* L21 SnCuRh2: r²SCAN plasma frequency 5.1 eV, root-mean-square Fermi velocity 0.60 ×10⁶ m/s, ħω_ln 13 meV, ħω̄_2 17 meV, EPC constant λ × second moment of the phonon energy ⟨ω²⟩ 29 meV², phonon energy at which the cumulative electron-phonon coupling λ(ω) reaches half its total 15 meV
* CaIrSn2 (Cmcm): PBEsol+SOC plasma frequency 3.6 eV, root-mean-square Fermi velocity 0.52 ×10⁶ m/s, sum of the spin-up and spin-down DOS at the Fermi energy 0.40 per eV per atom, electron-phonon coupling strength 0.32, transport e-ph coupling strength (λtr) 0.32, median phonon energy weighted by α_tr²F(ω)/ω 14 meV
* Ni6MoNb (Pmm2, orthorhombic): r²SCAN ħω_p,a 2.6 eV, plasma frequency along the b axis 4.3 eV, plasma energy along the c axis 2.1 eV
* YTaB4 (P6/mmm): PBEsol+SOC plasma frequency 4.4 eV, root-mean-square Fermi velocity 0.72 ×10⁶ m/s, ħω_ln 40 meV, ħω̄_2 57 meV, EPC constant λ × second moment of the phonon energy ⟨ω²⟩ 620 meV², phonon energy at which the cumulative electron-phonon coupling λ(ω) reaches half its total 51 meV
* Cu3Mn (I4/mmm, tetragonal): PBEsol plasma frequency of the majority-spin carriers 5.4 eV, N(EF) for majority spin 0.14 per eV per atom, majority-spin electron–phonon coupling constant λ 0.11, majority-spin transport electron-phonon coupling constant 0.12, minority-spin plasma energy 2.8 eV, minority-spin electronic density of states N_↓(EF) 0.26 per eV per atom
* Y5P4S (I4/m, tetragonal): r²SCAN plasma frequency 3.6 eV, root-mean-square Fermi velocity 0.80 ×10⁶ m/s, ħω_ln 25 meV, ħω̄_2 28 meV, EPC constant λ × second moment of the phonon energy ⟨ω²⟩ 130 meV², phonon energy at which the cumulative electron-phonon coupling λ(ω) reaches half its total 30 meV
* Ti3HfN4 (Cmmm, orthorhombic): r²SCAN plasma frequency 7.0 eV, root-mean-square Fermi velocity 0.68 ×10⁶ m/s, sum of the spin-up and spin-down DOS at the Fermi energy 0.41 per eV per atom, electron-phonon coupling strength 0.82, transport e-ph coupling strength (λtr) 1.07, median phonon energy weighted by α_tr²F(ω)/ω 26 meV
* ZnPtLaCa (Amm2, orthorhombic): PBEsol+SOC plasma frequency 3.0 eV, root-mean-square Fermi velocity 0.36 ×10⁶ m/s, ħω_ln 8.4 meV, ħω̄_2 11 meV, EPC constant λ × second moment of the phonon energy ⟨ω²⟩ 75 meV², phonon energy at which the cumulative electron-phonon coupling λ(ω) reaches half its total 8.2 meV